First-principles data

compound & symmetry & functional & bulk modulus [GPa] \\
\hline
Zn$_{2}$Si$_{2}$As$_{3}$Sb & #5 & DFT-PBEsol & 70 \\
LaPtGaO$_{6}$ & #149 & MACE-MPA-0 (machine-learned potential) & 123 \\
FeCo$_{2}$Ni & #123 & MACE-MPA-0 (machine-learned potential) & 174 \\
Nb$_{2}$Sn & #139 & DFT-r2SCAN & 162 \\
LaYBi$_{2}$ & #123 & DFT-r2SCAN & 54 \\
LaRuSi$_{2}$ & #63 & DFT-r2SCAN & 116 \\
B$_{4}$P$_{3}$Bi & #121 & DFT-r2SCAN & 143 \\
Ta7Zn6 & R-3m & PET-OMAD-S (machine-learned potential) & 175 \\
ZnTiN2 & P3m1 & DFT-PBEsol & 214 \\
NiAg & #51 & EAM (force field) & 125 \\
CsLiZnS$_{2}$ & #119 & PET-MAD-S 1.6 (machine-learned potential) & 31 \\
LuHOSe & #11 & DFT-PBEsol & 71 \\
Al$_{6}$N$_{2}$P$_{3}$As & #156 & MACE-MPA-0 (machine-learned potential) & 101 \\
SiP & #166 & rev-vdW-DF2 & 43 \\
CrNi$_{3}$S$_{4}$ & #215 & DFT-PBEsol & 66 \\
Co$_{3}$Cu$_{3}$Sb$_{2}$ & #38 & PET-OMat-S (machine-learned potential) & 123 \\